Computed values

| Compound | Case | Theory | Remark | ε(+2/0) − E_VBM, a-Si3N4 [eV] | Energy from the +2/0 transition level up to the amorphous Si3N4 CBM [eV] | ε(+2/0) − E_VBM, a-SiO2 [eV] | Energy from the +2/0 transition level up to the amorphous SiO2 CBM [eV] | ε(+1/0) − E_VBM, a-Si3N4 [eV] | Energy from the +1/0 transition level up to the amorphous Si3N4 CBM [eV] |
|---|---|---|---|---|---|---|---|---|---|
| interstitial-type C defect near the boundary of a SiO2 layer on Si3N4 | 1.3 Å into the amorphous SiO2 from interface 2, bonded to 1 N + 1 O + 1 Si at charge +2, bonded to 1 O + 2 Si at charge -2 | HSE06 hybrid DFT | one site in one model; one charge is only metastable; the defect moves or rebonds away from this site; its depth differs with its charge; this method missed its lab check | -0.04 | 4.48 | 2.30 | 5.17 | -0.58 | 5.03 |